Simulation summary

compound & space group & functional & result \\
\hline
rhombohedral I6NaPuTl2 & R3, #146 & r²SCAN+rVV10 & magnetic moment 0.50 μ_B/atom \\
monoclinic arsenic dioxide & Pc, #7 & r²SCAN+rVV10 & avg. Bader vol. (As) 11.9 Å^3; avg. Bader vol. (O) 14.8 Å^3 \\
Ti5Co6Ga & Immm & r2SCAN & Ti–Co nearest-neighbor distance 2.53 Å; Co–Ga nearest-neighbor distance 2.60 Å \\
SrY2Ru & P4/mmm & r2SCAN & Y 4d orbital occupancy per atom 2.0; E_F-referenced center of mass of the occupied Y 4d partial DOS -1.66 eV; Ru 4d orbital occupancy per atom 7.5; E_F-referenced center of mass of the occupied Ru 4d partial DOS -1.98 eV \\